Simulation summary

Formula & Space group & Theory & Result \\
\hline
CCrGaTi & P$\bar{6}$m2, hexagonal & DFT-r2SCAN & unscreened Drude plasma energy 3.07 eV; smallest principal Drude plasma energy ħω_p 1.65 eV; lowest plasmon energy 13.88 eV; solar absorptance of an opaque sample 47 %; visible light transmittance of a 10 nm film 22 %; width of the hyperbolic region 0.12 eV \\
AuGeTe$_2$ & Pmm2, orthorhombic & r2SCAN+rVV10 & unscreened Drude plasma energy 6.15 eV; smallest principal Drude plasma energy ħω_p 5.77 eV; lowest plasmon energy 16.05 eV; plasmonic quality factor −ε$_1$/ε$_2$ at 633 nm 0.60; solar absorptance of an opaque sample 27 %; visible light transmittance of a 10 nm film 14 % \\